According to r2SCAN-D4//ωB97X-D3(BJ), gaseous Co(acac)(CO) (name: (acetylacetonato)(carbonyl)cobalt) (remark: not checked against measurements; the double hybrid and the other functionals disagree) has a vertical electron affinity of 0.80 eV and an adiabatic electron affinity of 0.94 eV.
At the ωB97X-D3(BJ) level, the transition state of the gas-phase abstraction Co(Me-amd)2 + OH → Co(CH3NC(CH2)NCH3)(Me-amd) + H2O (quintet path; Me-amd: N,N'-dimethylacetamidinate) shows a C-H distance (breaking bond) of 1.48 Å, a C-H Mayer bond order (breaking bond) of 0.44, a O-H distance (forming bond) of 1.17 Å and a O-H Mayer bond order (forming bond) of 0.53.
According to LAK on r2SCAN geometries, a Zn atom (neighbours O at 1.93, 1.99, 2.03 and 2.05 Å; nearest metal Zn at 2.79 Å; 2.67 Å from the defect) at an O vacancy holding one H (charge 0; as H on metal; the missing O was bonded to 1 Ga and 2 Zn; nearest metals Zn at 1.8 Å, Zn at 2.1 Å, Zn at 2.7 Å, Ga at 2.7 Å and Zn at 2.8 Å) in a-Ga-Zn-O (cation ratio Ga:Zn = 1:5) (remark: not checked against measurements; a learned potential made the glass; the isotropic part lacks core polarization; this form is never the stable one in HSE06) has an isotropic ⁶⁷Zn hyperfine coupling of 14.0 MHz, a principal ⁶⁷Zn hyperfine value (smallest in size) of 12.9 MHz, a principal ⁶⁷Zn hyperfine value (middle in size) of 14.0 MHz and a principal ⁶⁷Zn hyperfine value (largest in size) of 15.2 MHz.
At the PBEsol ΔSCF on r2SCAN+rVV10 geometries level, a surface Ga atom (bonded to 3 N, and to N of the adsorbate; level with the adsorbate-free surface's top heavy atom) beside intact adsorbed NH3 on clean GaN(10-10) slab (1.01 nm⁻² coverage) (remark: its lab check passed, but had no case like this; its calibration, in a metal, may not carry over) shows a core-level Ga 2p3/2 binding energy (from the vacuum level of the adsorbate-free surface, calibrated to one measured line) of 1121.84 eV.
At the r2SCAN+rVV10//rev-vdW-DF2 level, the reaction MoCl₄(g) + 8 SiH₂I₂(g) → MoSi₂(s) + 4 SiI₄(g) + 2 SiCl₂(g) + 8 H₂(g) (remark: this method missed its lab check, putting depositions too far uphill) shows an electronic reaction energy of -0.63 eV, a reaction free energy with each gas at 1 bar (200 °C) of -2.89 eV, a reaction free energy with each gas at 1 bar (300 °C) of -3.29 eV and a reaction free energy with each gas at 1 bar (400 °C) of -3.71 eV.
At the r2SCAN level, an O atom (bonded to 3 In; 3.51 Å from the defect) at an O vacancy holding two H (charge 0; as two H on metals; the missing O was bonded to 2 In and 1 Ga; nearest metals In at 1.8 Å, In at 2.1 Å, Ga at 2.9 Å, In at 3.2 Å and In at 3.5 Å) in amorphous InGaZnO_x (In/Ga/Zn molar ratio 10/1/1) (remark: such values missed their lab check; a learned potential made the glass) shows a quadrupole coupling C_Q of ¹⁷O of 4.91 MHz and a field-gradient asymmetry η of 0.70.
At the RPBE//r2SCAN+rVV10 level, GaAs(110) slab, initially bare, with Br surface coverage of 8.9 atoms per square nanometre (1.35 nm² surface cell) (remark: a rebuilt layer, which a real surface needn't reach; r2SCAN+rVV10 missed its lab check on level shifts) shows a shift of the vacuum level from the unmodified surface (against the potential deep in the slab) of 0.80 eV.
According to r2SCAN+rVV10, SiH2I2 adsorbed on bare Al(111) (coverage 0.91 per nm², intact) has a shortest bond from adsorbate I to surface Al of 2.75 Å, a shortest bond from adsorbate Si to surface Al of 2.52 Å, a largest change in I-Si bond length on adsorption of 0.428 Å and a largest change in Si-H bond length on adsorption of 0.010 Å.
At the r2SCAN+rVV10 level, a 5-atom Pt cluster on W(110), with half a layer of O in threefold hollows (2×1) (remark: this method missed its lab check; reactions weren't searched for, so a lower one may exist) shows an energy of a form that breaks surface bonds, relative to the lowest intact form of -4.66 eV.
At the transition-state theory on ωB97M-V//r2SCAN+rVV10 level, the reaction O-Fe(C5H5)* + N2H4 → O-Fe(NHNH2)* + CpH (co-reactant's ligand exchange; following O-H* + FeCp2 → O-Fe(C5H5)* + CpH; the grafted Fe is bonded to one O and one OH of the surface) on α-cristobalite SiO2(101) with 4.9 single silanols per nm² (1.63 nm² cell) (remark: r2SCAN+rVV10 missed its lab check on barriers; a lower path may exist; the products lie above the transition state) shows a log10 of the rate constant of crossing the barrier in s⁻¹ (from the adsorbed state, 400 °C) of 0.6.
At the DD-r2SCAN level, As on Si's site next to vanadium (V, which isn't a vacancy) on Si's site in 4H-SiC (space group P63mc) (on the hexagonal site of Si and the quasi-cubic site of Si, net spin 0 μB at charge +2 and 1 μB at charge +1) (remark: the pair isn't bound at some charges) shows a transition level above valence band (+2/+1) of 0.70 eV and a transition level below conduction band (+2/+1) of 2.80 eV.
At the r2SCAN ΔSCF on r2SCAN+rVV10 geometries level, a surface Hf atom (bonded to 3 O and 4 F, and to F of the adsorbate; 2.1 Å below the adsorbate-free surface's top heavy atom) beside intact adsorbed XeF2 on fluorinated (-111) surface of monoclinic HfO₂ with 18.3 F atoms per nm² (0.76 nm⁻² coverage) (remark: its lab check passed, but had no case like this; the surface is metastable, as it has a lower form; its calibration, in a metal, may not carry over; a bond of the surface opens; less sure for a transition metal in a compound) shows a core-level Hf 4f7/2 binding energy (from the vacuum level of the adsorbate-free surface, calibrated to one measured line) of 24.85 eV.
According to r2SCAN, S bound to the Ta vacancy in TaC (space group Fm-3m, #225) (remark: not checked against measurements; the small cell strains the interstitial, raising its energy) has a log10 of the vacancies per host atom needed to trap half of the S (100 °C) of -56.3, a log10 of the vacancies per host atom needed to trap half of the S (400 °C) of -31.5 and a log10 of the vacancies per host atom needed to trap half of the S (800 °C) of -20.0.
At the r2SCAN level, a Zn atom (neighbours O at 1.95, 1.97, 2.03 and 2.07 Å; nearest metal Zn at 2.93 Å; 5.41 Å from the defect) at an O vacancy holding one H (charge 0; as H on metal; the missing O was bonded to 1 In and 2 Ga; nearest metals Ga at 1.7 Å, In at 2.2 Å, Ga at 2.9 Å, Ga at 3.2 Å and Ga at 3.6 Å) in amorphous InGaZnO_x (In/Ga/Zn molar ratio 1/4/1) (remark: a learned potential made the glass; it may ionize in a larger cell; this form is never the stable one in HSE06) shows a net s spin on the atom (in its PAW sphere) of 0.006 electrons, a net p spin on the atom (in its PAW sphere) of 0.005 electrons and a net d spin on the atom (in its PAW sphere) of 0.007 electrons.
According to ωB97M-V/C-PCM//B3LYP-D4, Si-N bond scission by aqueous H₃PO₄ in Si(NH₂)₂(OH)-NHSiH₃ (a model cluster for Si3N4) (with 6 extra explicit water molecules and 1 M etchant, via an associative route) (remark: this method missed its lab check) has a Gibbs energy of the product complex relative to the separated reactants (25 °C) of -76.1 kJ/mol.
At the r2SCAN+rVV10 level, N2 adsorbed on a free monolayer of WS2 (coverage 0.72 per nm², intact) shows a net Bader charge on the adsorbate of -0.01 e and a vacuum level shift on adsorption of -0.01 eV.
At the rev-vdW-DF2 level, Ni(CH₂CHCH₂)₂(ads) on the mixed Ni–Si termination of NiSi(010) (unit cell edges b < a < c) (remark: this method missed its lab check on binding energies; some starts fell apart, so it may be short-lived) shows a harmonic free energy of adsorption at 10 Pa (200 °C) of -1.96 eV, a harmonic free energy of adsorption at 10 Pa (300 °C) of -1.65 eV and a harmonic free energy of adsorption at 10 Pa (400 °C) of -1.35 eV.
According to RPBE-D3//r2SCAN+rVV10, ZrCp(NMe2)3 adsorbed on bare hexagonal La2O3(0001) (undissociated, 0.83 molecules/nm²) (remark: not checked against measurements) has an adsorption energy (negative if bound) of -1.75 eV.
At the optB88-vdW//rev-vdW-DF2 level, the reaction Al(C2H5)(acac)* → Al(C2H5)* + acac* on Al-terminated NiAl(100) (acac: acetylacetonate) (remark: this method puts whole depositions too far uphill) shows a reaction energy (each species adsorbed separately) of 0.10 eV.
According to r2SCAN+rVV10 on rescaled rev-vdW-DF2 geometries, the Si/Ti-terminated (131) surface of C54-structured TiSi₂ containing one Mo-on-Si point defect at a depth of 0.5 Å (cell edges a₀ < b₀ < c₀) (remark: the same calculation in rev-vdW-DF2 missed its lab check on pure metals) has a substitution energy (Mo taken from solid Mo, Si returned to solid Si) of 0.79 eV and a segregation energy (from the like site 4.6 Å deep, negative if this site is favored) of -0.96 eV.
At the harmonic transition-state theory on optB88-vdW//rev-vdW-DF2 level, the reaction Ni(tmeda)Cl2* + Al(CH3)3* → Ni(tmeda)Cl* + Al(CH3)3Cl* on Al-terminated Ni2Al3(10-11) (tmeda: tetramethylethylenediamine) (remark: the same calculation in rev-vdW-DF2 missed its lab check on barriers; only an estimate, as no saddle converged) shows a log10 of the forward rate constant in s⁻¹ (200 °C, per site at unit coverages) of 5.5, a log10 of the forward rate constant in s⁻¹ (300 °C, per site at unit coverages) of 6.9, a log10 of the forward rate constant in s⁻¹ (400 °C, per site at unit coverages) of 8.0 and a log10 of the backward rate constant in s⁻¹ (300 °C, per site at unit coverages) of 3.9.
According to optB88-vdW//rev-vdW-DF2, the reaction MoH2Cp2* → MoH2(cyclo[CCHCHCHCH])(Cp)* + H* on Mo(321) precovered with 10.8 H per nm² (surface cell area 1.67 nm²) (remark: the same calculation in rev-vdW-DF2 missed its lab check on clean surfaces' barriers) has an energy of the transition state relative to the gas-phase reactant of -2.21 eV and an energy of the transition state less that on the clean surface, both relative to the gas of 1.53 eV.
At the r2SCAN level, an O atom (bonded to 3 Ga; 3.73 Å from the defect) at interstitial H (charge -1; as H on metal; nearest metals Ga at 1.6 Å, Ga at 2.0 Å, Ga at 3.1 Å, Ga at 3.6 Å and Ga at 3.6 Å) in amorphous Ga2O3 (remark: such values missed their lab check; a learned potential made the glass; usually not the lowest form at this charge) shows a quadrupole coupling C_Q of ¹⁷O of 6.25 MHz and a field-gradient asymmetry η of 0.24.
According to r2SCAN+rVV10, the etch step H(g) → H (on the site's own Si), with none of the surface's bonds parted (the first reaction of H• near the Si-Si chain bond of (*Si)(*SiF)2SiF) on F/Si(110) at a coverage of one F on every top-layer Si atom (1.25 nm² surface cell) (remark: not checked against measurements) has a reaction energy (from the separated reactants to the product) of -0.74 eV.